With r2SCAN, we obtain for a (110) film of Hf2MnRh (about 9 Å thick, with Ir for the outermost Mn) a work function of 4.39 eV.
With r2SCAN, we obtain for a (10-10) slab of hexagonal titanium niobium germanide (TiNbGe) in P-62m (d_slab = 11.9 Å) a surface energy of 2.37 J/m2.